DFT results

1. Co2Ni3Pd3 [P2/m]: PBEsol mean atomic volume 12.1 Å³ per atom